Calculations on gold-197 Mössbauer spectra of Ba3Au2In7 in R-3m, No. 166 with r²SCAN yield a QS(Au) of -1.22 mm/s, an EFG tensor eigenvalue Vzz for Au of -11.5 ×10²¹ V/m² and an Au quadrupolar asymmetry parameter ηQ of 0.00.

Calculations on ZnInRhO4 in Imma, No. 74 with GW (G₀W₀@r²SCAN) yield a theoretical band gap of 2.5 eV.

With r²SCAN with HSE06 band edges, we obtain for a substitutional Mg impurity at the In site (MgIn) in Sc4In2O9 in P-3c1, No. 165 (under the most favorable growth conditions for the defect) (remark: further charges may be stable) a formation energy with the Fermi level at midgap of 0.05 eV.

With r²SCAN + SOC, we obtain for Ba3Sc2S6 in I4/mmm, No. 139 an undoped Seebeck coefficient α at 600 K (scattering rate ∝ DOS) of 406 μV K⁻¹.